Simulation summary

PBE predicts that rhombohedral Mg2Zn3O5 (R-3m) (+2% [11-20] uniaxial strain, lateral dimensions fixed) has a conduction-band effective mass of 0.24 m_e.